Q: What does r2SCAN give for NbMn2(10-11) in P63/mmc, hexagonal?
A: The surface energy γ is 2.41 J/m².

Task: estimate the r2SCAN result for TaNiPt2(012) in Pmmn, orthorhombic (without spin polarization).
Answer: surface energy γ 2.46 J/m²

Q: What does r2SCAN give for the (100) surface of BaAu2Cd5 in Immm?
A: The surface energy γ is 0.67 J/m².

Task: estimate the r2SCAN result for ThUC2(10-17) in R-3m, rhombohedral.
Answer: surface energy γ 1.46 J/m²

Q: What does r²SCAN+rVV10 give for Ga3AlSb4(210) in P-43m, cubic?
A: The surface energy γ is 0.86 J/m².

Task: estimate the r2SCAN result for Li2TeS3(001) in P21/c, monoclinic.
Answer: surface energy γ 0.23 J/m²

Task: estimate the r2SCAN result for the (10-14) surface of NbNi in R-3m.
Answer: surface energy γ 2.61 J/m²

Task: estimate the r2SCAN result for Cd2Ge2As3N(210) in C2, monoclinic.
Answer: surface energy γ 0.64 J/m²

Q: What does r2SCAN give for Mg4Rh7P6(111) in Im-3m, cubic?
A: The surface energy γ is 1.28 J/m².

Q: What does r²SCAN+rVV10 give for C6H14N4(100) in C2/c, monoclinic?
A: The surface energy γ is 0.12 J/m².

Q: What does r²SCAN+rVV10 give for Tl8S3I2(40-1) in C2/m, monoclinic (remark: perhaps lowered by a distortion)?
A: The surface energy γ is 0.26 J/m².

Task: estimate the r²SCAN+rVV10 result for HAsO3(100) in P-1, triclinic.
Answer: surface energy γ 0.25 J/m²

Q: What does PBEsol give for the (131) surface of CaTi2O4 in Cmcm?
A: The surface energy γ is 1.20 J/m².

Q: What does r2SCAN give for the (100) surface of Au2GaAlS4 in I-4 (remark: perhaps lowered by a distortion)?
A: The surface energy γ is 0.42 J/m².

Task: estimate the r2SCAN result for the (010) surface of YFe6Ga6 in Immm.
Answer: surface energy γ 1.60 J/m²

Task: estimate the r2SCAN result for ThFe4B(10-11) in P6/mmm, hexagonal.
Answer: surface energy γ 2.15 J/m²